DFT results

AgF3Mg in Pnma
functional: r2SCAN+rVV10
D_calc: 5.38 g cm⁻³
formation energy ΔEcp relative to the most competing phases: -12 meV atom⁻¹
cohesive energy Ec: 4.33 eV atom⁻¹

Sm4(HO2)(SeO4)4(OH)3·4H2O in P1
functional: r2SCAN+rVV10
formation enthalpy: -1.60 eV atom⁻¹

BrFGaLa2O in Cmcm
functional: r2SCAN+rVV10
remark: the magnetic order is undecided
maximum local magnetic moment: 0.04 μB
magnetic polarization J: 0.03 T
magnitude of the spin polarisation of the Fermi-level density of states: 26 %

Al7Nb2Ta4 in R-3m
functional: r2SCAN
formation enthalpy: -0.35 eV atom⁻¹

OZr2 in P-3m1
functional: r2SCAN
formation enthalpy: -1.92 eV atom⁻¹

CuAl3Si2O10 in Pca21, no spin
functional: r2SCAN
calculated electronic band gap: 0.25 eV

Dy3(SeO3)4F in P63mc, (10-10) surface
functional: r2SCAN
remark: 4f levels left out
ionisation energy: 6.26 eV

Zr2CuSb3 in P-4m2
functional: r2SCAN
magnetization M: 0.00 μB per atom

Fe3Pd8 in C2/m, (112)-oriented surface
functional: r2SCAN
surface energy per unit area: 1.75 J m⁻²

LaN3OTh2 in Pnma
functional: HSE06
calculated minimum direct energy gap: 2.18 eV
calculated Eg^SOC: 1.67 eV

Ce2N10NaTh2Y5 in P3m1, compare: mixture
functional: RPBE
RPBE equilibrium volume: 16.17 Å³ per atom
E_form (GGA-RPBE): -1.319 eV atom⁻¹
largest atomic magnetic moment calculated with the RPBE functional: 0.20 μB

Al2Ru3Zr in Cmmm
functional: r2SCAN
formation enthalpy: -0.72 eV atom⁻¹

Tl4SiCS6 in P-1
functional: r2SCAN+rVV10
bulk modulus B: 21 GPa

ThMo6Se3S5 in R3, neutral Se vacancy, Se-rich
functional: r2SCAN+rVV10
energy of formation: 3.68 eV

Ta3W4C3 in P4/nmm
functional: r2SCAN
shear modulus of elasticity: 188 GPa
Young's modulus E: 473 GPa

Cu3K4NiS5 in Pm, (102)-oriented surface
functional: r2SCAN
surface energy per unit area: 0.22 J m⁻²

Dy2HfMgO6 in P21/c
functional: r2SCAN
bulk modulus B: 164 GPa

Hg2Pd5Y in I4/mmm
functional: LDA
shear modulus of elasticity: 48 GPa
Young's modulus E: 132 GPa

Si3V4W in I4/mcm
functional: r2SCAN
mean atomic volume: 13.3 Å³ per atom

Fe2MnSn in P4/mmm, (100)-oriented surface
functional: r2SCAN
surface energy per unit area: 1.49 J m⁻²

Sm4Cd2PdPtO12 in P-1
functional: derived from HSE06, and from the study of doping limits (r2SCAN, against HSE06's band edges)
energy span from the hole-doping limit to the electron-doping limit: 0.88 eV

CdS4Zn3 in Pmn21
functional: r2SCAN+rVV10
D_calc: 4.39 g cm⁻³
formation energy ΔEcp relative to the most competing phases: 8 meV atom⁻¹
cohesive energy Ec: 3.25 eV atom⁻¹

GePt2Sn in Pmmn, (001)-oriented surface, sites: 2
functional: the study of adsorption in the RPA (on RPBE's orbitals and structures)
RPA energy of H at the top site relative to its most stable non-top site: -0.02 eV

Al4CoFe3 in P4/mmm, (104)-oriented surface
functional: RPBE
adsorption energy of atomic oxygen at the GGA-RPBE level: -1.11 eV
adsorption energy of atomic carbon at the GGA-RPBE level: 1.57 eV
carbon adsorption energy minus oxygen adsorption energy calculated with the RPBE functional: 2.68 eV